DFT results

crystal; case; functional; remark; shortest nonbonded distance from adsorbate Br to surface Si [Å]; largest change in Br-Si bond length on adsorption [Å]
SiBr4 adsorbed on bare CoSi2(111), ending in a Si-Co-Si trilayer; coverage 0.91 per nm², intact; r²SCAN+rVV10; at best metastable, as a reacted form is lower in r2SCAN+rVV10; 3.94; 0.003